DFT results

PBE run on ordered Ge0.75Si0.25O2 (Pmmm, No. 47), Ga(Ge) (site 1 of 3), 1 out of 9 (remark: doubtful) finished: net spin moment of the cell = 0.184 μB, largest spin moment on one atom = 0.011 μB